Calculated properties

DFT-PBEsol predicts that the (11-20) surface of Ti3TaIn2C2 (P3m1) (4.7 Å film) has an E_surf of 2.44 J/m^2. DFT-PBEsol predicts that the Cu₂NiO₃(010) surface (Pmmn) (film thickness 14.0 Å) (remark: not the ground state) has an E_surf of 1.03 J/m^2.